Q: What does r2SCAN+rVV10 give for monoclinic C4H14Cl2N2OV in C2/c?
A: The Vzz at the Cl nucleus is 9.34 ×10²¹ V/m², the ηQ(Cl) is 0.40, the magnitude of the Cl quadrupole coupling constant is 18.5 MHz and the highest Cl NQR frequency is 9.47 MHz.

Task: estimate the r2SCAN result for tetragonal NbPt14Zn in P4/mmm.
Answer: Vzz at the Nb nucleus -2.34 ×10²¹ V/m², ηQ(Nb) 0.00, magnitude of the Nb quadrupole coupling constant 18.1 MHz, highest Nb NQR frequency 3.02 MHz, Vzz at the Zn nucleus -1.12 ×10²¹ V/m² and ηQ(Zn) 0.00

Task: estimate the r2SCAN result for orthorhombic Nb4RuIr3 in Pmmm.
Answer: Vzz at the Ru nucleus 6.15 ×10²¹ V/m², ηQ(Ru) 0.04, magnitude of the Ru quadrupole coupling constant 68.4 MHz and highest Ru NQR frequency 20.5 MHz

Task: estimate the r2SCAN+rVV10 result for monoclinic K2NaBP2 in C2/m.
Answer: Vzz at the Na nucleus 0.45 ×10²¹ V/m², ηQ(Na) 0.88, magnitude of the Na quadrupole coupling constant 1.14 MHz and highest Na NQR frequency 0.640 MHz

Q: What does r2SCAN give for V5W4Zn in P4/mmm?
A: The Vzz at the Zn nucleus is -1.75 ×10²¹ V/m², the ηQ(Zn) is 0.00, the magnitude of the Zn quadrupole coupling constant is 5.17 MHz and the highest Zn NQR frequency is 1.55 MHz.

Q: What does r2SCAN give for orthorhombic SrMnIn4 in Cmcm?
A: The Vzz at the Sr nucleus is 1.54 ×10²¹ V/m², the ηQ(Sr) is 0.58, the magnitude of the Sr quadrupole coupling constant is 11.3 MHz, the highest Sr NQR frequency is 1.84 MHz, the Vzz at the Mn nucleus is -1.40 ×10²¹ V/m² and the ηQ(Mn) is 0.70.

Q: What does r2SCAN+U+rVV10 give for triclinic CuNpO2(TeO3)2 in P-1?
A: The Vzz at the Cu nucleus is -11.2 ×10²¹ V/m², the ηQ(Cu) is 0.19, the magnitude of the Cu quadrupole coupling constant is 59.4 MHz, the highest Cu NQR frequency is 29.9 MHz, the Vzz at the Te nucleus is -47.4 ×10²¹ V/m² and the ηQ(Te) is 0.22.

Q: What does r2SCAN give for rhombohedral BaCa2Mg2Sn2 in R-3m?
A: The Vzz at the Sn nucleus is -4.93 ×10²¹ V/m² and the ηQ(Sn) is 0.00.

Task: estimate the r2SCAN+rVV10 result for C21H15ClO2S in P-1.
Answer: Vzz at the S nucleus -20.0 ×10²¹ V/m², ηQ(S) 0.18, magnitude of the S quadrupole coupling constant 33.5 MHz, highest S NQR frequency 16.8 MHz, Vzz at the Cl nucleus 34.8 ×10²¹ V/m² and ηQ(Cl) 0.06

Q: What does r2SCAN give for hexagonal Hf3CuAl3Ge2 in P-62m?
A: The Vzz at the Hf nucleus is 4.55 ×10²¹ V/m², the ηQ(Hf) is 0.19, the magnitude of the Hf quadrupole coupling constant is 371 MHz, the highest Hf NQR frequency is 79.1 MHz, the Vzz at the Cu nucleus is -2.02 ×10²¹ V/m² and the ηQ(Cu) is 0.00.

Q: What does r2SCAN give for orthorhombic Cu5AlSi2 in Pbam?
A: The Vzz at the Al nucleus is -0.88 ×10²¹ V/m², the ηQ(Al) is 0.13, the magnitude of the Al quadrupole coupling constant is 3.11 MHz, the highest Al NQR frequency is 0.930 MHz, the Vzz at the Si nucleus is 0.60 ×10²¹ V/m² and the ηQ(Si) is 0.32.

Task: estimate the r2SCAN result for ScPO4 in P6422.
Answer: Vzz at the Sc nucleus 3.25 ×10²¹ V/m², ηQ(Sc) 0.37, magnitude of the Sc quadrupole coupling constant 17.3 MHz, highest Sc NQR frequency 3.65 MHz, Vzz at the P nucleus 0.27 ×10²¹ V/m² and ηQ(P) 0.45

Task: estimate the r2SCAN result for triclinic Nd2(C2O4)(HPO3)2·4H2O in P-1.
Answer: Vzz at the C nucleus 3.84 ×10²¹ V/m², ηQ(C) 0.27, Vzz at the P nucleus 2.36 ×10²¹ V/m² and ηQ(P) 0.73

Q: What does r2SCAN give for tetragonal BeGaAlSe4 in I-4?
A: The Vzz at the Se nucleus is -20.3 ×10²¹ V/m² and the ηQ(Se) is 0.54.

Q: What does r2SCAN give for tetragonal ScRhAu2 in I4/mmm?
A: The Vzz at the Sc nucleus is -0.19 ×10²¹ V/m², the ηQ(Sc) is 0.00, the magnitude of the Sc quadrupole coupling constant is 1.03 MHz, the highest Sc NQR frequency is 0.221 MHz, the Vzz at the Rh nucleus is -14.2 ×10²¹ V/m² and the ηQ(Rh) is 0.00.

Q: What does r2SCAN+U give for monoclinic ZnV3(P2O7)2 in P2_1/c?
A: The Vzz at the Zn nucleus is 7.33 ×10²¹ V/m², the ηQ(Zn) is 0.48, the magnitude of the Zn quadrupole coupling constant is 21.6 MHz and the highest Zn NQR frequency is 6.23 MHz.

Q: What does r2SCAN+U give for Fe3O2F2 in Pmma?
A: The Vzz at the O nucleus is -1.02 ×10²¹ V/m², the ηQ(O) is 0.98, the magnitude of the O quadrupole coupling constant is 0.634 MHz and the highest O NQR frequency is 0.168 MHz.

Task: estimate the r2SCAN+rVV10 result for triclinic C10H20O2Si in P-1.
Answer: Vzz at the Si nucleus -4.76 ×10²¹ V/m² and ηQ(Si) 0.72

Task: estimate the r2SCAN+rVV10 result for rhombohedral Na2AgInBr6 in R3.
Answer: Vzz at the Ag nucleus 0.45 ×10²¹ V/m², ηQ(Ag) 0.00, Vzz at the In nucleus -0.069 ×10²¹ V/m², ηQ(In) 0.00, magnitude of the In quadrupole coupling constant 1.28 MHz and highest In NQR frequency 0.214 MHz

Q: What does r2SCAN give for rhombohedral YPd4CuIn2 in R-3m?
A: The Vzz at the In nucleus is 7.43 ×10²¹ V/m², the ηQ(In) is 0.00, the magnitude of the In quadrupole coupling constant is 139 MHz and the highest In NQR frequency is 23.1 MHz.

Q: What does r2SCAN+rVV10 give for rhombohedral LaCu3Te3 in R-3?
A: The Vzz at the La nucleus is -0.128 ×10²¹ V/m², the ηQ(La) is 0.00, the magnitude of the La quadrupole coupling constant is 0.638 MHz, the highest La NQR frequency is 0.137 MHz, the Vzz at the Cu nucleus is -0.85 ×10²¹ V/m² and the ηQ(Cu) is 0.25.

Task: estimate the r2SCAN+U result for LaFe2SnO6 in P1.
Answer: Vzz at the La nucleus 15.6 ×10²¹ V/m², ηQ(La) 0.30, magnitude of the La quadrupole coupling constant 77.6 MHz, highest La NQR frequency 16.5 MHz, Vzz at the Sn nucleus 3.95 ×10²¹ V/m² and ηQ(Sn) 0.17

Task: estimate the r2SCAN result for CoNiB2 in Amm2.
Answer: Vzz at the Co nucleus -1.59 ×10²¹ V/m², ηQ(Co) 0.89, magnitude of the Co quadrupole coupling constant 16.2 MHz, highest Co NQR frequency 3.17 MHz, Vzz at the Ni nucleus 2.62 ×10²¹ V/m² and ηQ(Ni) 0.16

Q: What does r2SCAN give for tetragonal AgGa2 in I4/mcm?
A: The Vzz at the Ag nucleus is -3.50 ×10²¹ V/m², the ηQ(Ag) is 0.00, the Vzz at the Ga nucleus is 4.20 ×10²¹ V/m², the ηQ(Ga) is 0.29, the magnitude of the Ga quadrupole coupling constant is 17.4 MHz and the highest Ga NQR frequency is 8.80 MHz.